r²SCAN gives HfRb2Br6 (space group Fm-3m) an atomic volume of 34.4 Å³ per atom.

LDA predicts that Y2CaTe3 (space group P-3m1) has an atomic volume of 28.2 Å³ per atom.